Calculated properties

wurtzite ZnO [P63mc, hexagonal], Te at the O position, energetically preferred configuration in each charge state by HSE (remark: not checked against measurements) -> transition level above valence band (+1/0) 0.88 eV, pressure coefficient of the transition level's height above the valence band (+1/0) -5 meV/GPa, pressure coefficient of the transition level's depth below the conduction band (+1/0) 21 meV/GPa
ZB GaAs, vacancy-Ga pair (v_As–Ga_As), overall spin moment 0 μB when the defect charge is +1, 1 μB when it is 0, metastable arrangement when it is 0 by HISS (remark: this method missed its lab check) -> transition level above valence band (+1/0) 0.71 eV, transition level below conduction band (+1/0) 1.01 eV
Al2SbAs [P-4m2, tetragonal], N interstitial, atomically ordered alloy by G0W0@r2SCAN + r2SCAN+rVV10 relaxation energies (remark: a lower state may be missing; spin-orbit coupling matters here, and is left out; not converged with the cell's size; not checked against measurements) -> transition level above valence band (+1/0) 0.45 eV
rhombohedral Bi2Se3 [R-3m, rhombohedral], N interstitial by HSE (remark: a lower state may be missing; spin-orbit coupling matters here, and is left out; a charge may not be stable; this method missed its lab check) -> transition level above valence band (+3/+2) 0.11 eV, transition level below conduction band (+3/+2) 0.72 eV